Q: What does PBEsol give for a neutral Al vacancy in Hf5AlSn2 (space group C2/c) (32-atom cell)?
A: The density of electronic states g(E) within roughly 0.4 eV on either side of the Fermi level is 0.954 states/eV per atom.